Crystal; Symmetry; Case; Theory; Remark; Result
TiSn3S6Se2; C2/m; -; rev-vdW-DF2; -; formation energy -0.60 eV per atom
orthorhombic Cd₂Hg₂S₃Se; Pmm2, #25; -; Stillinger-Weber (force field); -; lowest optical phonon at the zone centre (negative if imaginary) 54.44 cm⁻¹
monoclinic Ta₂WO₈; Cm, #8; +2.25% (001) biaxial strain, out-of-plane dimension fixed; HSE06; doubtful: the cell isn't fully relaxed; lowest optical phonon at the zone centre (negative if imaginary) -331.2 cm⁻¹
In5AlN6; P3m1; -; HSE06; -; calculated smallest direct gap 1.045 eV
tetragonal LaPdZn₂Si; I4mm, #107; -; optB88-vdW; -; volume 19.7 Å³ per atom
trigonal BaIrSiO₆; P312, #149; ε_[112̄0] = +1%, uniaxial; SevenNet-l3i5 (machine-learned potential); -; "energy relative to the unstrained cell 0.555 meV/atom; uniaxial stress, positive in tension 1.267 GPa"
monoclinic Si₅Ge; P2₁, #4; -; PBEsol; -; static dielectric constant 26.3
Ti2Pt2Ni2InAl; P-4m2; +1% uniaxial strain along [001]; r2SCAN; -; "lattice constant a 4.224 Å; lattice constant c 6.579 Å; density 10.54 g/cm³; mean distance to the nearest neighbour 2.624 Å; shortest distance from Al to its first shell of neighbours 2.569 Å; longest distance from Al to its first shell of neighbours 2.594 Å"
tetragonal Mg₃ZnO₄; I4/mmm, #139; -; HSE06; -; calculated band gap 4.40 eV
rhombohedral LiLaO₂; R3̄m, #166; -; PBEsol; -; "lowest optical phonon at the zone centre (negative if imaginary) 162.3 cm⁻¹; mean electronic relative permittivity 3.604; long-wavelength refractive index (mean over directions) 1.899; birefringence (extraordinary less ordinary index) -0.280"
cubic perovskite BaMoO₃; Pm3̄m, #221; (001) plane strained biaxially by +3.6%; HSE06; -; volume 13.5 Å³ per atom
orthorhombic Nb₅Pt; Cmmm, #65; -; MACE-MPA-0 (machine-learned potential); -; volume 17.7 Å³ per atom